compound, case, method, remark, electron effective mass m* [m_0]
ordered W0.5Mo0.5Se2, "two-dimensional crystal, in-plane strain: -1%, biaxial", GFN1-xTB (tight binding), doubtful, 0.66